Computed values

H_i defect in amorphous In-Zn oxide, cation ratio In:Zn = 1:5, mean over sites
functional: HISS
remark: a learned potential made the glass; not checked against measurements; some of its traps are shallow in r2SCAN, and may ionise in a larger cell
formation energy difference ΔEf (OH adjacent to two trapped electrons − hydride, q = -1): 0.03 eV

α-cristobalite SiO2(101) with 4.9 single silanols per nm², N atom (in C2H7NOSb; bonded to 2 C and Sb; accepting an H bond from O) of the adsorbed product of the step O-Sb(NMe2)2* + H2O → O-Sb(NMe2)(OH)* + HNMe2 (earlier: Sb(NMe2)3 binds at O-H and loses NMe2 as HNMe2), coverage 0.61 per nm²
functional: r2SCAN on r2SCAN+rVV10 geometries
remark: the product may have lower forms
N Bader charge (ground state): -1.28 e